Calculated properties

r2SCAN+rVV10 predicts that a free-standing (001) film of 6 cation layers cut from polar orthorhombic (Pca21) HfO2 (polar axis c, 1×2 cell, with 2 × (OH⁻ added on the positive face and H⁺ added on the negative face), doped with 1 N for O and 1 F for O per 52 Å² cell, dopants in the middle layers) (remark: not checked against measurements) has a solution energy (taking up HF and NH3 and giving off H2O) of 1.838 eV per N.